Crystal; Space group; Method; Remark; Bulk modulus B [GPa]
Sc2CF2 MXene; P-3m1; hybrid DFT (HSE06); -; 47
Mo6Cr7; R-3m; DFT (r2SCAN); -; 272
ordered W0.5Mo0.5Ge0.5Si1.5; Cmcm; MACE-MPA-0 (machine-learned potential); -; 246
Ta4WC5; I4/mmm; MACE-MPA-0 (machine-learned potential); -; 390
BaSrCrNbO6; F-43m; DFT-PBEsol; not the ground state; 178
Ge5SiC; Imm2; DFT-PBEsol; -; 89
Zr2V3Pt; P6_3/mmc; MACE-MPA-0 (machine-learned potential); -; 137
Sr2RhAuC; P4/mmm; PET-OMat-S (machine-learned potential); -; 61
Cu2Si; P-62m; DFT-PBEsol; -; 157
MgTl2ZnF6; P4/mmm; DFT-PBEsol; -; 80
MgCuP; P4/nmm; DFT-PBEsol; -; 100
ordered BeMg2Te1.5SeS0.5; Cm; PET-OMAD-S (machine-learned potential); -; 47
Pd13Si2; P-1; DFT-PBEsol; -; 189
Hf3Fe2Cu; P4/mmm; SevenNet-0 (machine-learned potential); -; 143
Mg2Rh5AlB2; P4/mbm; PET-OMAD-S (machine-learned potential); -; 184
BaNiCu2; R3m; DFT-PBEsol; -; 65